## Br elimination from adsorbed NbBr5 to adsorbed NbBr4 on Si-terminated NbSi2(10-12) already carrying 6.5 Br/nm², 1.53 nm² cell
RPBE//rev-vdW-DF2 results
remark: the surface itself rearranges; the barrier may be far too high, as the top wasn't joined to the reactant; any barrier to entering the layer is left out; no saddle, as the path falls straight to the products
Ea,app along the proposed path (gas-phase reactant as reference): 1.13 eV

## reaction Ru(cymene)(chd)* → Ru(cyclo[CH2CHCHCHCHCH])(cymene)* + H* on Ru(10-15) precovered with 11.8 H per nm², 1.69 nm² cell, chd: 1,3-cyclohexadiene, cymene: p-cymene
r2SCAN+rVV10//rev-vdW-DF2 results
remark: the same calculation in rev-vdW-DF2 missed its lab check on clean surfaces' barriers; no saddle, as the path falls straight to the products
Ea,app along the proposed path (gas-phase reactant as reference): -4.09 eV

## reaction Co(tmeda)Cl2* → Co(tmeda)Cl* + Cl* on Si-terminated CoSi2(111) precovered with 16.1 Si per nm², 1.49 nm² cell, tmeda: tetramethylethylenediamine
rev-vdW-DF2 results
remark: this method missed its lab check on clean surfaces' barriers; no saddle, as the path falls straight to the products; a reactant or product has no intact minimum
Ea,app along the proposed path (gas-phase reactant as reference): -2.07 eV

## Co(CO)3(NO)* → Co(CO)3* + NO* on N(CH3)2-precovered (2.6 nm⁻²) Co/Si-terminated CoSi(100), 1.17 nm² cell
optB88-vdW//rev-vdW-DF2 results
remark: the same calculation in rev-vdW-DF2 missed its lab check on clean surfaces' barriers; the layer rearranges into a higher form than its reference, and a lower one may exist; no saddle, as the path falls straight to the products; the top lies below the separated reactants or products
Ea,app along the proposed path (gas-phase reactant as reference): -2.09 eV

## the reaction H2O2* → 2 OH* on W(110)
RPBE//rev-vdW-DF2 results
remark: no saddle, as the path falls straight to the products; a reactant or product has no intact minimum
Ea,app along the proposed path (gas-phase reactant as reference): -0.42 eV

## the reaction Ti(N(CH3)2)2Cl2* → Ti(N(CH3)2)Cl2* + N(CH3)2* on Al-terminated Al3Ti(110) precovered with 17.1 Al per nm², 1.4 nm² cell
r2SCAN+rVV10//rev-vdW-DF2 results
remark: the same calculation in rev-vdW-DF2 missed its lab check on clean surfaces' barriers; no saddle was found on the path
Ea,app along the proposed path (gas-phase reactant as reference): -0.70 eV
difference in the proposed energy profile's maximum, precovered minus clean surface, with the gas phase as energy zero: 0.90 eV

## the reaction SiH3N(CH3)2* → N(CH3)2* + SiH3* on Si-terminated C54-TiSi2(111) precovered with 3.7 N(CH3)2 per nm², 1.36 nm² cell
rev-vdW-DF2 results
remark: this method missed its lab check on clean surfaces' barriers; the layer rearranges into a higher form than its reference, and a lower one may exist; the barrier may be far too high, as the top wasn't joined to the reactant; no saddle, as the path falls straight to the products
Ea,app along the proposed path (gas-phase reactant as reference): 0.70 eV

## reaction Cu(hfac)2* → Cu(hfac)* + hfac* on Al/Cu-terminated θ-CuAl2(101), hfac: hexafluoroacetylacetonate
r2SCAN+rVV10//rev-vdW-DF2 results
remark: the same calculation in rev-vdW-DF2 missed its lab check; the program warned about an electronic state; it probably has a faster way to split; no saddle was found on the path; further bonds break past the saddle
Ea,app along the proposed path (gas-phase reactant as reference): -4.06 eV

## the reaction Rh(CH2CHCHCH2)(Cp)* → Rh(CH2CHCHCH2)* + (Cp)* on Rh(111) precovered with 1.9 (Cp) per nm², 1.57 nm² cell
rev-vdW-DF2 results
remark: this method missed its lab check on clean surfaces' barriers; no saddle, as the path falls straight to the products; the top lies below the separated reactants or products
Ea,app along the proposed path (gas-phase reactant as reference): -1.68 eV

## H loss from Si2H6* to give SiH3SiH2* and H* on the Si-terminated (112) facet of tetragonal-phase WSi2 already carrying 18.5 W adatoms per nm², 1.24 nm² cell
optB88-vdW//rev-vdW-DF2 results
remark: the same calculation in rev-vdW-DF2 missed its lab check on clean surfaces' barriers; the surface itself rearranges; the layer is metastable; no saddle, as the path falls straight to the products; a reactant or product has no intact minimum; further bonds break past the saddle
Ea,app along the proposed path (gas-phase reactant as reference): -4.23 eV

## reaction Ru(Me-amd)2(CO)2* → Ru(Me-amd)(CO)2* + Me-amd* on Al-terminated RuAl(100) precovered with 22.3 Ru per nm², 1.61 nm² cell, Me-amd: N,N'-dimethylacetamidinate
RPBE//rev-vdW-DF2 results
remark: the surface itself rearranges; the layer rearranges into a higher form than its reference, and a lower one may exist; the search may have missed a lower arrangement of the layer; no saddle, as the path falls straight to the products; the top lies below the separated reactants or products
Ea,app along the proposed path (gas-phase reactant as reference): -3.12 eV

## dissociation of adsorbed AlCl3 into adsorbed AlCl2 and Cl on Al/Co-terminated CoAl(110) at a preadsorbed Co coverage of 17.6 nm⁻², 0.91 nm² cell
optB88-vdW//rev-vdW-DF2 results
remark: the same calculation in rev-vdW-DF2 missed its lab check on clean surfaces' barriers; no saddle was found on the path; further bonds break past the saddle
Ea,app along the proposed path (gas-phase reactant as reference): -2.00 eV